DFT results

A (100) film of CsK2Au2 (about 10 Å thick (on the ordered crystal's own axes), with Na for the outermost K) was studied in r²SCAN, where its computed band gap equals 0.0 eV. PbCoLaGeSi (Imm2, No. 44) was studied in GGA-PBEsol, where its computed band gap equals 0.0 eV. Within HSE06, the (010) surface of CuV3 (Cmmm, No. 65) (d_slab = 9.7 Å) is found to have a computed band gap of 0.0 eV. Within r²SCAN, AlPt2Ti2Sb (I-42d, No. 122) is found to have a computed band gap of 1.0 eV. Within r²SCAN, Ag2TcI6 (R-3) is found to have a computed band gap of 0.0 eV. Within HSE06, the (100) surface of Fr2NbSeBr5 (I4mm) (3.8 Å film) is found to have a computed band gap of 2.6 eV. CuC4N6 (P42/mnm) was studied in rev-vdW-DF2, where its computed band gap equals 0.8 eV. The (001) surface of SnRu5Sc6 (Immm, No. 71) (d_slab = 6.8 Å) was studied in HSEsol, where its computed band gap equals 0.0 eV. The (001) surface of Ga4Au2Sc3 (C2/m, No. 12) (d_slab = 21.9 Å) was studied in HSE06, where its computed band gap equals 0.0 eV. A two-dimensional crystal of Pt3MnO8 (R-3m, No. 166) (2 ML) was studied in HSEsol (remark: not the ground state), where its computed band gap equals 2.7 eV. Within HSE12s, Al4CN2S (I-42m, No. 121) is found to have a computed band gap of 1.8 eV. Within GGA-PBEsol, the (110) surface of Ga2NiCa (Cmcm, No. 63) (d_slab = 3.7 Å) is found to have a computed band gap of 0.0 eV.